a-SiO2 with an OH site density of 4.1 sites/nm², reaction OH* + benzotriazole → C6H4N3* + H2O, 1.45 nm² supercell by rev-vdW-DF2//r²SCAN+rVV10 (remark: r2SCAN+rVV10 missed its lab check on barriers; one patch of a glass that a learned potential made; the slab has a lower form) → activation barrier relative to the adsorbed state 1.30 eV, transition-state energy relative to the separated reactants -0.09 eV
bare Si(100), with buckled dimers (p(2×2)), reaction GeH4 → GeH3* + H*, 1.18 nm² cell by optB88-vdW//r²SCAN+rVV10 (remark: r2SCAN+rVV10 missed its lab check on barriers; a lower path may exist) → activation barrier relative to the adsorbed state 0.39 eV, transition-state energy relative to the separated reactants -0.09 eV